DFT results

crystal; case; functional; remark; mean static electronic polarisability [Å^3]
gaseous H2NO; name: aminoxyl radical; ωB97M-V without VV10//ωB97X-D3(BJ); not checked against measurements; 2.55
gaseous B(CH2Ph)Cl2; name: (benzyl)dichloroborane; ωB97M-V without VV10//ωB97X-D3(BJ); not checked against measurements; 18.1
gaseous ZrCl(OH)3; name: chlorotrihydroxozirconium; ωB97M-V without VV10//ωB97X-D3(BJ); not checked against measurements; 9.87
gaseous AlCl2(SMe); name: dichloro(methanethiolato)aluminium; ωB97M-V without VV10//ωB97X-D3(BJ); not checked against measurements; 12.7
gaseous InH(OiPr); name: hydrido(isopropoxo)indium; ωB97M-V without VV10//ωB97X-D3(BJ); not checked against measurements; 13.1
gaseous SiCl3(dmae); name: trichloro(2-dimethylaminoethoxy)silane; ωB97M-V without VV10//ωB97X-D3(BJ); not checked against measurements; 18.6
gaseous PH2Ph; name: phenylphosphine; ωB97M-V without VV10//ωB97X-D3(BJ); not checked against measurements; 14.5
gaseous Ti(NMe2)(OH)2; name: (dimethylamido)dihydroxotitanium; ωB97M-V without VV10//ωB97X-D3(BJ); not checked against measurements; 12.3
gaseous RuI(CO)3; name: tricarbonyliodoruthenium; ωB97M-V without VV10//ωB97X-D3(BJ); not checked against measurements; 17.9
gaseous ZnMe(SiH3); name: methyl(silyl)zinc; ωB97M-V without VV10//ωB97X-D3(BJ); not checked against measurements; 10.9
gaseous dmae; name: 2-dimethylaminoethoxyl radical; ωB97M-V without VV10//ωB97X-D3(BJ); not checked against measurements; 10.9
gaseous WFCl4; name: tetrachlorofluorotungsten; ωB97M-V without VV10//ωB97X-D3(BJ); not checked against measurements; 15.6
gaseous GeMe3(NMe2); name: (dimethylamino)trimethylgermane; ωB97M-V without VV10//ωB97X-D3(BJ); not checked against measurements; 15.4
gaseous HfBr(NMe2); name: bromo(dimethylamido)hafnium; ωB97M-V without VV10//ωB97X-D3(BJ); "not checked against measurements; the spin-orbit correction may lower a closed shell slightly too much"; 18.5
gaseous RuH2; name: ruthenium dihydride; ωB97M-V without VV10//ωB97X-D3(BJ); not checked against measurements; 6.13
gaseous MoO2ClBr; name: bromochlorodioxomolybdenum; ωB97M-V without VV10//ωB97X-D3(BJ); not checked against measurements; 11.8
gaseous MoBr(CO)2; name: bromodicarbonylmolybdenum; ωB97M-V without VV10//ωB97X-D3(BJ); "not checked against measurements; a ground state's spin is unsure"; 14.8
gaseous Mn(OAc); name: (acetato)manganese; ωB97M-V without VV10//ωB97X-D3(BJ); not checked against measurements; 11.4
gaseous InI3; name: indium triiodide; ωB97M-V without VV10//ωB97X-D3(BJ); not checked against measurements; 21.8
gaseous SiH2(OiPr); name: dihydrido(isopropoxo)silicon; ωB97M-V without VV10//ωB97X-D3(BJ); not checked against measurements; 11.2
gaseous Ta(allyl)Cl4; name: (allyl)tetrachlorotantalum; ωB97M-V without VV10//ωB97X-D3(BJ); not checked against measurements; 20.5
gaseous MoO2Cl(NEt2); name: chloro(diethylamido)dioxomolybdenum; ωB97M-V without VV10//ωB97X-D3(BJ); not checked against measurements; 17.6
gaseous ReO3H; name: hydridotrioxorhenium; ωB97M-V without VV10//ωB97X-D3(BJ); not checked against measurements; 6.79
gaseous Ni(CO)3(NH3); name: amminetricarbonylnickel; ωB97M-V without VV10//ωB97X-D3(BJ); not checked against measurements; 12.8